DFT results

Q: What does PBEsol give for the intermetallic Y2IrNi(110) surface (space group Fm-3m) (d_slab = 11.9 Å)?
A: The surface energy γ is 1.33 J/m².

Q: What does PBEsol give for a (11-20) slab of titanium indium sulfide Ti3InS6 (space group R-3) (d_slab = 11.6 Å)?
A: The electronic DOS in a window of about ±0.2 eV centered on the Fermi energy is 0.352 states/eV per atom.

Q: What does LDA give for a substitutional Nb impurity at the W site in tantalum tungsten molybdenum nitride TaWMo3N5 (space group P3m1) (substitution level 1/4)?
A: The electronic DOS in a window of about ±0.4 eV centered on the Fermi energy is 0.474 states/eV per atom.

Q: What does PBEsol give for PdNiSn2 (space group P-3m1)?
A: The elastic-constant Debye temperature T_D is 277.0 K.